We ran DFT (PBE) on Cs2CaMgF6 (Fm-3m) and found that its net moment is 0.00 μB per atom. When (H3O)CoF3 (R3c) is calculated with r2SCAN meta-GGA, the net moment is 0.00 μB per atom. When NaAl4As3Te2 (I-4m2) is calculated with HSEsol, the net moment is 0.00 μB per atom. We ran r2SCAN+U on AgCoF5 (C2/c) and found that its net moment is 0.00 μB per atom. We ran r2SCAN+D4 on CN2S2Cl2 (Pbcm) and found that its net moment is 0.00 μB per atom. When Cs2AuF5 (P4/mmm) is calculated with r2SCAN+rVV10, the net moment is 0.00 μB per atom. When Cu2MgSiSe4 (Pmn21) is calculated with DFT (PBE), the net moment is 0.00 μB per atom. When GaTaO3 (R3m) is calculated with r2SCAN meta-GGA, the net moment is 0.00 μB per atom.